| compound | case | functional | remark | ⁶⁷Zn NQCC (C_Q) [MHz] | EFG asymmetry parameter η |
|---|---|---|---|---|---|
| amorphous Ga-Zn oxide (Ga:Zn = 1:5) | Zn atom (neighbours O at 1.91, 2.01 and 2.13 Å; H at 1.63 Å; nearest metal Zn at 2.69 Å; 1.63 Å from the defect) at an O vacancy holding one H (charge -1; as H on metal; the missing O was bonded to 1 Ga and 2 Zn; nearest metals Ga at 1.5 Å, Zn at 1.5 Å, Zn at 1.9 Å, Zn at 3.1 Å and Zn at 3.2 Å) | DFT (r2SCAN) | such values missed their lab check; a learned potential made the glass; it may ionize in a larger cell; metals trap two of the electrons, and in HSE06 such forms are almost never as stable as charge +1 | 25.3 | 0.51 |